{"formula": "CHCHCHCHCHCH adsorbed on the Pt(111) surface", "xc": "rev-vdW-DF2", "shortest bond from adsorbate C to surface Pt [Å]": 2.05, "longest C-C bond length within the adsorbate [Å]": 1.47}